Simulation summary

Task: estimate the HSEsol result for BaZn2Al2Ga3 (space group Cm) (remark: doubtful: it includes the strain energy of another functional's geometry).
Answer: energy of mixing from BaZn2Al5 and BaZn2Ga5 in the Immm structure -7.240 meV/atom

Task: estimate the HSEsol result for BaZn2Al4Ga (space group Immm) (remark: doubtful: it includes the strain energy of another functional's geometry).
Answer: energy of mixing from BaZn2Al5 and BaZn2Ga5 in the Immm structure 7.230 meV/atom